DFT results

cubic ordered Sr0.25Ca0.75Pb3 (space group Im-3m) was studied in GGA-PBE, where its formation energy equals -0.34 eV/atom.
Within GGA-PBEsol, a neutral O_{i} center in trigonal GeSiSn (space group P3m1) (24-site supercell) (remark: doubtful) is found to have a density of electronic states g(E) within roughly 0.4 eV on either side of the Fermi level of 0.072 states/eV per atom.
Within GGA-PBEsol, a (0001)-oriented hexagonal close-packed ruthenium surface (12.7 Å thin film) is found to have a density of electronic states g(E) within roughly 0.2 eV on either side of the Fermi level of 0.974 states/eV per atom.
Within GGA-PBE, a P_{C} center in trigonal CGeSi2 (space group P3m1) (1 of 9 replaced) is found to have a substitutional energy of -1.16 eV.
triclinic GeMg4N8Si2Sn (space group P1) was studied in r2SCAN+D3(BJ)-ATM, where its electron band mass equals 0.31 m₀.
orthorhombic CrLiNaO4 (space group Cmcm) was studied in GGA-PBEsol, where its average volume per atom equals 12.5 A^3/atom.
Within LDA, a (100)-oriented tetragonal Au2Ca2Pb surface (space group P4/mbm) (7.8 Å thin film) is found to have a work function Φ of 3.49 eV.
Within GGA-PBE, a (001)-oriented monoclinic aluminum tantalate surface (space group C2/m) (12.4 Å thin film) is found to have an avg. NN distance r_NN of 1.876 angstrom, a geometric slab thickness excluding atomic radii of 10.83 angstrom and a minimum interatomic distance of 1.806 angstrom.